Crystal; Symmetry; System; Theory; Remark; E_surf [J m-2]; observed
tetragonal ordered Ge0.5Si0.5O2 (100); P-421m; 4.4 Å thick film; PBE; -; 0.2; -
NaCl-type tin monotelluride (001); -; 19.2 Å thick film; SevenNet-l3i5 (machine-learned potential); -; 0.1; -
marcasite iron ditelluride (110); Pnnm; 11.9 Å thick film; r2SCAN; doubtful: it includes the strain energy of another functional's geometry; 1.0; -
orthorhombic In2GaTe3 (100); Immm; 8.7 Å thick film; PW91; doubtful: it includes the strain energy of another functional's geometry; 0.3; -
Co3Ag; Pmmn; (100) surface, 6.2 Å film; PET-OMat-S (machine-learned potential); -; 1.6; -
wurtzite magnesium sulphide (10-10); P63mc; 7.0 Å thick film; LDA; -; 0.7; -
α-cristobalite silicon dioxide (001); P41212; 12.4 Å thick film; r2SCAN; doubtful: it includes the strain energy of another functional's geometry; 2.1; SiO2 (phase not stated): mean surface energy 0.287 J/m²
corundum-type indium sesquioxide (0001); -; 7.4 Å thick film; PBE+D3; doubtful: it includes the strain energy of another functional's geometry; 1.2; -
monoclinic ordered Hf0.5Zr0.5Si (010); P21/m; 3.8 Å thick film; PW91; doubtful: it includes the strain energy of another functional's geometry; 1.9; -
rhombohedral Zr2Ta3 (0001); R-3m; 4.9 Å thick film; PBE; doubtful: it includes the strain energy of another functional's geometry; 1.8; -
tetragonal MgHfN2 (110); I-42d; 3.4 Å thick film; optB88-vdW; doubtful: it includes the strain energy of another functional's geometry; 1.9; -
rhombohedral FePd (iron palladium); R-3m; (11-20) slab, 5.4 Å thick film; EAM (force field); -; 1.8; -
2-MnP4; P-1; (010) surface, 10.7 Å film; MACE-MPA-0 (machine-learned potential); -; 0.8; -
D03 Fe3Ga (110); -; 4.0 Å thick film; r2SCAN; doubtful: it includes the strain energy of another functional's geometry; 1.8; -
monoclinic Tl3AsSe2S (010); Cm; 4.8 Å thick film; PBE; doubtful: it includes the strain energy of another functional's geometry; 0.1; -
hexagonal ordered Hf0.5Zr0.5 (11-20); P-6m2; 9.5 Å thick film; PW91; doubtful: it includes the strain energy of another functional's geometry; 1.8; -
trigonal ordered Mg0.75Zn0.25O (11-20); P3m1; 8.0 Å thick film; MACE-MPA-0 (machine-learned potential); -; 1.2; -
monoclinic Te5Se (100); P2; 5.8 Å thick film; PBE+D3; -; 0.5; -
orthorhombic ordered W0.5Mo0.5O2 (100); Cmmm; 3.5 Å thick film; PW91; doubtful: it includes the strain energy of another functional's geometry; 1.8; -
η-AuSn4 (001); Ccce; 10.0 Å thick film; SevenNet-0 (machine-learned potential); -; 0.2; -
orthorhombic Ba3Al2Si2 (010); Immm; 12.8 Å thick film; PBE; -; 0.7; -
monoclinic magnesium tungsten oxide (001); -; 10.0 Å thick film; PET-OMAD-S (machine-learned potential); -; 1.2; -
CrB-type zirconium monosilicide (001); -; 13.1 Å thick film; MACE-MPA-0 (machine-learned potential); -; 1.9; -
Fe3NiB2; Fmm2; (110) surface, 5.4 Å film; PBEsol; -; 2.9; -
half-Heusler ZrPtSn (110); -; 13.6 Å thick film; optB88-vdW; doubtful: it includes the strain energy of another functional's geometry; 1.9; -
rhombohedral MgNiO2 (10-10); R-3m; 3.5 Å thick film; PET-OMat-S (machine-learned potential); -; 1.8; -
rhombohedral ordered InP0.5As0.5 (11-20); R3m; 8.6 Å thick film; PBE; -; 0.5; -
tetragonal Li3In (100); I4/mmm; 8.4 Å thick film; PET-OMAD-S (machine-learned potential); -; 0.6; -
Li2PdO2; Immm; (010) surface, 3.8 Å film; PBE; -; 0.7; -
rutile (titania); -; (001) slab, 4.4 Å thick film; PBEsol; -; 2.1; TiO2 (rutile, P42/mnm): mean surface energy 2.2 J/m² (anhydrous surface)
rhombohedral GaP (gallium(III) phosphide); R-3m; (0001) slab, 18.9 Å thick film; PBE; doubtful: it includes the strain energy of another functional's geometry; 1.5; GaP (F-43m): surface energy 1.5 J/m² (single crystal, (110) face, indentation bend fracture)
C14 ZrOs2 (10-10); -; 13.4 Å thick film; vdW-DF2; doubtful: it includes the strain energy of another functional's geometry; 2.4; -